Calculated properties

crystal & symmetry & case & method & remark & result \\
\hline
AgCuIn & P3m1 & - & DFT-LDA & doubtful & mean magnitude of the group velocity on the Fermi surface 10.63 10⁵ m/s \\
NiAg & P4/mmm & - & DFT-LDA & - & mean magnitude of the group velocity on the Fermi surface 2.722 10⁵ m/s; highest spin magnetic moment among all atomic sites 0.211 Bohr magnetons \\
omega-phase Ti & - & P = 8 GPa & GGA-PBE & - & mean magnitude of the group velocity on the Fermi surface 2.397 10⁵ m/s \\
GaZn & P$\bar{6}$m2 & in the unit cell of CdZn & GGA-PBE & doubtful & mean magnitude of the group velocity on the Fermi surface 13.61 10⁵ m/s \\